According to r2SCAN+U, Ba2MnTiO6 (R-3m) has a surface V_O formation energy of 0.87 eV. At the DFT-r2SCAN level, BiZr₃ (I4̄) shows an average energy of a set of vacancies of 1.72 eV. At the r2SCAN+rVV10 level, InMg₂AgTe₄ (I4̄2m) shows a proportion of the equilibrium crystal habit covered by {001} faces of 1.9 %. At the DFT-HSE06 level, TiGeO₃ (R3̄) shows a computed VBM–CBM gap of 2.0 eV.